First-principles data

| compound | space group | method | remark | calculated E_gap [eV] |
|---|---|---|---|---|
| monoclinic PrMnO4 (praseodymium manganese oxide) | P21/c | hybrid DFT (HSE06) | 4f levels left out | 2.97 |
| Ba2SrUO6 | P21/c | hybrid DFT (HSE06) | - | 4.17 |